First-principles data

At the r2SCAN level, ZrCo₂Ga₅ [I4/mmm] shows a m(Co) of 0.50 Bohr magnetons.
At the HSE06 level, Cs₃NdHo₂Se₆ [C2/m] (remark: 4f levels left out) shows a calculated lowest direct bandgap of 3.00 eV.
At the r2SCAN level, Rb₂Bi₂Ga₂O₇ [P3̄m1] shows a mean Bader charge on rubidium atoms of 0.87 e, a mean Bader charge on bismuth atoms of 1.71 e, a mean Bader charge on gallium atoms of 1.94 e and a mean Bader charge on oxygen atoms of -1.29 e.
According to HSE06, CoNiRh [Imm2] has a calculated energy gap of 0.00 eV.
At the r2SCAN level, Hf₆Ni₁₆Si₇ [Fm3̄m] shows a ΔE_f of -0.79 eV/atom.
According to r2SCAN, Tm₅Co₄Ge₁₀ [P4/mbm] has a Ge 4p orbital occupancy per atom of 2.8 and a barycentre of the filled part of the Ge 4p band referenced to the Fermi energy of -3.33 eV.
According to r2SCAN, zinc-blende GaP [F-43m] has a K/μ of 1.51, a longitudinal wave speed c_L of 6.32 km/s, a transverse wave speed c_T of 3.75 km/s, a Debye-averaged speed of sound of 4.15 km/s, a θ_Debye of 453 K and a minimum phonon thermal conductivity of 1.0 W m-1 K-1. Measurements on GaP (F-43m) find a longitudinal speed of sound of 6.32 km/s (298 K), a transverse speed of sound of 3.75 km/s and a Debye temperature of 446 K (300 K).
At the r2SCAN level, Sc₃Ag₉Zn₂ [Immm] shows an imaginary part of the interband dielectric function at 3 eV of 10 and an imaginary part of the interband dielectric function at 5 eV of 5.8.
At the r2SCAN level, La2HfRh4Ge3 [P-4m2] shows a N(E_F) including spin-orbit coupling of 0.44 per eV per atom.
According to r2SCAN+U, Rb2InPuCl6 [P21/c] has an atomic volume of 34.3 A^3/atom.
According to r2SCAN, LaRh₃Ga₂ [P6/mmm] has a La 5d orbital occupancy per atom of 2.0, a barycentre of the filled part of the La 5d band referenced to the Fermi energy of -2.60 eV, a La 4f orbital occupancy per atom of 0.2, a barycentre of the filled part of the La 4f band referenced to the Fermi energy of -1.78 eV, a Rh 4d orbital occupancy per atom of 8.4 and a barycentre of the filled part of the Rh 4d band referenced to the Fermi energy of -2.33 eV.
At the r2SCAN level, TaMoMn₄ [F4̄3m] (remark: With all its spins parallel, the crystal lies 110 meV per spin above this order in r2SCAN, which is far less than in the model. So its spins don't follow the model, and none of these values can be relied on) shows a Θ_CW of -2230 K.